DFT results

Q: What does ωB97X-D3(BJ) give for gaseous Ru(chd)(CO)2 (chd: 1,3-cyclohexadiene)?
A: The permanent dipole moment is 2.56 D.

Task: estimate the LAK on r2SCAN geometries result for a Ga atom (bonded to 4 O; 2.98 Å from the defect) at interstitial H (charge -1; as a hydroxyl; nearest metals Zn at 2.4 Å, In at 2.7 Å, Ga at 2.7 Å, Zn at 2.7 Å and In at 2.8 Å) in amorphous InGaZnO_x (In/Ga/Zn molar ratio 1/3/2) (remark: such values missed their lab check; a learned potential made the glass; metals trap two of the electrons, and in HSE06 such forms are almost never as stable as charge +1; includes a lasting rearrangement of the glass).
Answer: ⁷¹Ga NMR quadrupolar coupling parameter C_Q -11.7 MHz

Q: What does rev-vdW-DF2 give for the reaction Si2H6* → SiH3SiH2* + H* on Ru(0001) precovered with 1.9 acac per nm² (1.59 nm² cell, acac: acetylacetonate) (remark: this method missed its lab check on clean surfaces' barriers)?
A: The transition-state level on the energy profile, with the gas-phase reactant as zero is -4.63 eV.

Q: What does r2SCAN on HSE06 geometries give for a N–N defect pair (NO–NO) in monoclinic GaInO₄Zn in P2/m, #10 (Ga and Zn ordered in rows, charge +3, spin 1/2, on the O site with 2 Ga and 2 Zn at a mean 1.99 Å and the O site with 1 Ga and 3 In at a mean 2.15 Å, about Cs symmetry, nucleus: O with 2 Ga at 1.83 to 1.89 Å and 2 Zn at 2.12 to 2.13 Å, 4.02 Å from the atom with the most spin) (remark: in a test radical the isotropic part was over 25% off the all-electron value)?
A: The ¹⁷O hyperfine coupling (A_xx + A_yy + A_zz)/3 is -5.64 MHz and the anisotropic part b of the ¹⁷O hyperfine interaction (A∥ = a_iso + 2b) is -3.14 MHz.

Task: estimate the PBEsol ΔSCF on r2SCAN+rVV10 geometries result for a C atom (in C4H8O; bonded to 3 H and C) of reacted butanal (turned into C5H11O (with CH3 from the slab, on Si)) on α-cristobalite SiO2(101) with 2.4 OSiMe3 and 2.4 OH per nm² (coverage 0.61 per nm²) (remark: its lab check passed, but had no case like this; one of several forms of this termination; other products may be lower).
Answer: C 1s binding energy (referenced to the vacuum level of the adsorbate-free surface, calibrated to one measured line) 289.84 eV

Q: What does HSE06 give for O-site Cl (ClO) in monoclinic O₂Zr in P2₁/c, #14 (charge 0, spin 1/2, on the O site with 3 Zr at a mean 2.09 Å, about C1 symmetry, nucleus: O with 4 Zr at 2.10 to 2.30 Å, 2.1 Å from the atom with the most spin)?
A: The ¹⁷O hyperfine coupling (A_xx + A_yy + A_zz)/3 is 1.59 MHz, the anisotropic part b of the ¹⁷O hyperfine interaction (A∥ = a_iso + 2b) is -6.72 MHz, the C_Q(¹⁷O) is -0.44 MHz, the electric field gradient asymmetry parameter is 0.34, the atomic spin population (Voronoi partitioning) is 0.071 electrons and the l = 1 component of the spin population in the atom's PAW sphere is 0.015 electrons.

Task: estimate the HISS result for Ga on In's site with added H near the interface of amorphous HfO2 on amorphous In2O3 (3.1 Å into the amorphous In2O3 from interface 1) (remark: one site in one model; a metastable level in HSE06; the glass itself may hold the carrier; the same calculation in HSE06 missed its lab check).
Answer: (+3/+2) charge transition level above the a-In₂O₃ VBM 2.65 eV

Task: estimate the LAK on r2SCAN geometries result for a Ga atom (bonded to 4 O at 1.82 to 1.87 Å) in amorphous InGaZnO_x (In/Ga/Zn molar ratio 3/1/2) (quenched sample no. 3, free of defects) (remark: such values missed their lab check; a learned potential made the glass).
Answer: ⁷¹Ga NMR quadrupolar coupling parameter C_Q 13.7 MHz

Task: estimate the rev-vdW-DF2 result for monolayer MoSe2 on a polar monolayer of α-In2Se3-type Ga2Se3 (2×2 on √3×√3 cells, rotated by 30°, the polar layer strained to fit, the polar layer's dipole away from MoSe2, which lies on its sixfold side) (remark: not checked against measurements).
Answer: MoSe₂ VBM with respect to the vacuum level below the polar layer -4.506 eV, E_CBM(MoSe₂) − E_CBM(polar layer) 1.074 eV and conduction-band minimum (CBM) energy of MoSe₂, with the vacuum level below the polar layer set to zero -2.974 eV

Q: What does HSE06 on r2SCAN geometries give for a Zn atom (bonded to 4 O; 3.54 Å from the defect) at interstitial H (charge -1; as a hydroxyl; nearest metals Ga at 2.4 Å, Zn at 2.6 Å, In at 2.8 Å, In at 2.9 Å and Ga at 3.2 Å) in amorphous In-Ga-Zn oxide (In:Ga:Zn = 1:4:1) (remark: such values missed their lab check; a learned potential made the glass; metals trap two of the electrons, and in HSE06 such forms are almost never as stable as charge +1)?
A: The ⁶⁷Zn NQCC (C_Q) is 22.4 MHz.

Q: What does optB88-vdW//rev-vdW-DF2 give for the reaction MoOCl4* → MoOCl3* + Cl* on Mo(110) precovered with 23.2 B per nm² (1.12 nm² cell) (remark: the same calculation in rev-vdW-DF2 missed its lab check on clean surfaces' barriers; it binds differently on the clean surface; the clean surface's value is doubtful)?
A: The E_TS(covered) − E_TS(clean), both relative to the gas phase is 4.07 eV.

Task: estimate the PBEsol on r2SCAN geometries result for the recoil ejection of F from the surface of initially bare TiN(100), then modified (added F: 2.8 per nm²) (kick along the outward normal to the F atom, which has 1 F-Ti bond to the surface and is outermost, 0.71 nm² cell at 0 K) (remark: not checked against measurements).
Answer: ΔE for removal of neutral F to infinity (all atoms frozen) 6.26 eV